Computed values

- Ni in place of one Ru atom 3.0 Å below the Ru(10-10) surface: RPBE on rescaled rev-vdW-DF2 geometries (remark: the same calculation in rev-vdW-DF2 missed its lab check on pure metals) E$_{sub}$ (Ni replacing Ru, vs. solid Ru and FM solid Ni) 0.42 eV, energy of segregation from the corresponding site 4.6 Å deep to this site (negative if favorable) 0.13 eV
- isolated system of one neutral tungsten atom and one neutral lead atom, lowest electronic state found, head-on collision, by centre-of-mass energy: scalar-relativistic Hartree-Fock (remark: not checked against measurements) minimum approach distance at an energy of 300 eV 1.038 Å, minimum approach distance at an energy of 1000 eV 0.787 Å, minimum approach distance at an energy of 3000 eV 0.592 Å
- gas-phase reaction RuO4 + SiF(OH)(OSiH3)2 → RuO3(OSiF(OSiH3)2)(OH), second reactant: a molecular model of a silanol beside a fluoride; surface modeled: silica: ωB97M-V//ωB97X-D3(BJ) κ$_{Eckart}$ (highest TS, 100 °C) 1.6, κ$_{Eckart}$ (highest TS, 200 °C) 1.3, κ$_{Eckart}$ (highest TS, 300 °C) 1.2, κ$_{Eckart}$ (highest TS, 400 °C) 1.2
- the gas-phase ion-pair formation e⁻ + GeH2Cl → GeHCl⁺ + H⁻ + e⁻: r²SCAN-D4//ωB97X-D3(BJ) (remark: not checked against measurements) thermochemical threshold at 0 K 10.60 eV
- 2H-aluminum nitride, B-H pair (B$_{\mathrm{Al}}$–H$_{\mathrm{i}}$), charge +1, Cs symmetry, local vibrational mode: the 3rd highest of 3: PBEsol at r²SCAN's lattice harmonic wavenumber 977 cm^-1
- a-InGaZnO$_{4}$, O atom (neighbours Zn at 1.88 Å (which has 4 O), Zn at 1.90 Å (4 O), In at 2.00 Å (5 O)), defect-free, quenched sample 7, 1 eV broadening, energy scale calibrated to ZnO's measured peak: r²SCAN with a full core hole (remark: such values missed their lab check; a learned potential made the glass) oxygen K-edge photoabsorption onset (defined by σ reaching 0.25 Mb) 531.62 eV, O K-edge XAS centroid (528–548 eV) 538.75 eV, position of the 1st of 3 absorption peaks at the O K edge 536.1 eV, photon energy of O K-edge absorption peak 2 of 3 539.2 eV, O K-edge absorption peak energy (3rd of 3 peaks) 547.0 eV
- Σ5 (001) twist grain boundary in rock-salt ZrN: r2SCAN radius of the largest empty sphere, measured to the nearest atom center 2.46 Å
- gaseous Zr(MeCp)2Me(OMe)⁺, doublet, cation of: methoxo(methyl)bis(methylcyclopentadienyl)zirconium: ωB97X-D3(BJ) Hirshfeld charge of the zirconium atom 0.59 e, least positive Hirshfeld charge on one methylcyclopentadienyl ligand 0.15 e, most positive Hirshfeld charge on one methylcyclopentadienyl ligand 0.17 e, total Hirshfeld charge of the methyl group 0.24 e, Hirshfeld (stockholder) charge of coordinated methoxide -0.14 e, spin population (Hirshfeld) of the zirconium atom 0.16